With LAK on r²SCAN geometries, we obtain for an O atom (bonded to 2 In, 1 Ga and 1 Zn; 2.84 Å from the defect) at an O vacancy holding one H (charge +1; as H on metal; the missing O was bonded to 1 Ga and 3 Zn; nearest metals Zn at 1.8 Å, Zn at 1.8 Å, Zn at 2.2 Å, Ga at 2.7 Å and Zn at 3.3 Å) in amorphous In-Ga-Zn oxide (In:Ga:Zn = 1:1:2) (remark: such values missed their lab check; a learned potential made the glass) a nuclear quadrupole coupling constant C_Q of ¹⁷O of -3.18 MHz.
With LAK on r²SCAN geometries, we obtain for an O atom (bonded to 2 In and 2 Zn; to 2 In and 1 Zn without the defect; 2.90 Å from the defect) at an O vacancy holding two H (charge +2; as one H on metal and a hydroxyl; the missing O was bonded to 3 In and 1 Zn; nearest metals In at 2.1 Å, In at 2.3 Å, Zn at 2.3 Å, In at 2.6 Å and Ga at 3.3 Å) in amorphous In-Ga-Zn oxide (In:Ga:Zn = 4:1:1) (remark: such values missed their lab check; a learned potential made the glass; the sign means little, as η is near 1) a nuclear quadrupole coupling constant C_Q of ¹⁷O of -2.10 MHz.
Calculations on an O atom (bonded to 2 In and 1 Ga; to 4 In without the defect; 3.55 Å from the defect) at interstitial H (charge -1; as a hydroxyl; nearest metals In at 2.4 Å, In at 2.5 Å, In at 2.5 Å, In at 2.6 Å and Ga at 3.0 Å) in In-Ga-O in the amorphous phase (In:Ga at. ratio 2:1) with LAK on r²SCAN geometries (remark: such values missed their lab check; a learned potential made the glass; metals trap two of the electrons, and in HSE06 such forms are almost never as stable as charge +1; includes a lasting rearrangement of the glass) yield a nuclear quadrupole coupling constant C_Q of ¹⁷O of 4.10 MHz.
Calculations on an O atom (bonded to 2 In and 1 Zn; to 3 In and 1 Zn without the defect; 3.25 Å from the defect) at an O vacancy with one H 2.3 Å away (charge -1; as H on metal; the missing O was bonded to 1 In and 3 Zn; the metals nearest to the vacant site are In at 1.9 Å, Zn at 2.0 Å, Zn at 2.2 Å, Zn at 2.2 Å and In at 3.0 Å) in In-Zn-O in the amorphous phase (In:Zn at. ratio 1:1) with HSE06 on r²SCAN geometries (remark: such values missed their lab check; a learned potential made the glass; it may ionize in a larger cell; metals trap two of the electrons, and in HSE06 such forms are almost never as stable as charge +1) yield a nuclear quadrupole coupling constant C_Q of ¹⁷O of 4.30 MHz.
Calculations on an O atom (bonded to 2 In and 1 Ga; 2.73 Å from the defect) at two interstitial H from a split H2 (charge 0; as one H on metal and a hydroxyl; the metals nearest to either H are In at 1.9 Å, In at 2.4 Å, Ga at 2.4 Å, In at 2.5 Å and In at 2.9 Å) in In-Ga-O in the amorphous phase (In:Ga at. ratio 3:1) with LAK on r²SCAN geometries (remark: such values missed their lab check; a learned potential made the glass) yield a nuclear quadrupole coupling constant C_Q of ¹⁷O of 4.37 MHz.
With LAK on r²SCAN geometries, we obtain for an O atom (bonded to 1 In and 2 Ga; to 2 In and 2 Ga without the defect; 2.57 Å from the defect) at an O vacancy with one H 2.5 Å away (charge +1; as H on metal; the missing O was bonded to 3 Ga; the metals nearest to the vacant site are Ga at 1.8 Å, Ga at 2.2 Å, Ga at 2.3 Å, Zn at 2.8 Å and Ga at 3.1 Å) in amorphous 1:4:1 indium-gallium-zinc oxide (remark: such values missed their lab check; a learned potential made the glass) a nuclear quadrupole coupling constant C_Q of ¹⁷O of 3.65 MHz.
Calculations on an O atom (bonded to 2 Ga and 1 Zn at 1.82 to 1.95 Å) in amorphous 2:1:3 indium-gallium-zinc oxide (quenched, defect-free, sample ID 4) with HSE06 on r²SCAN geometries (remark: such values missed their lab check; a learned potential made the glass) yield a nuclear quadrupole coupling constant C_Q of ¹⁷O of -5.31 MHz.
Calculations on an O atom (bonded to 1 Ga and 3 Zn; to 1 Ga and 2 Zn without the defect; 3.58 Å from the defect) at an O vacancy holding one H (charge -1; as H on metal; the missing O was bonded to 2 Ga and 1 Zn; nearest metals Zn at 1.8 Å, Ga at 1.9 Å, Ga at 2.1 Å, Zn at 2.7 Å and Ga at 3.4 Å) in Ga-Zn-O in the amorphous phase (Ga:Zn at. ratio 1:2) with r2SCAN (remark: such values missed their lab check; a learned potential made the glass; metals trap two of the electrons, and in HSE06 such forms are almost never as stable as charge +1) yield a nuclear quadrupole coupling constant C_Q of ¹⁷O of 3.46 MHz and a ηQ of 0.23.